[ωB97M-V//ωB97X-D3(BJ)] gaseous MoCl5(thf), name: pentachloro(tetrahydrofuran)molybdenum: proportion of Mo 4d character in the vertically ionised molecular orbital = 59 %, proportion of Cl 3p character in the vertically ionised molecular orbital = 37 %, RMS radius of the vertically ionized orbital = 1.7 Å